Simulation summary

c-boron nitride, Si interstitial defect, zero net charge
functional: DFT (PBEsol)
remark: from a small supercell, whose images affect the defect strongly
distance from Si to B (the nearest B): 1.95 Å
stretching force constant between Si and B (the nearest B): 10.8 eV/Å²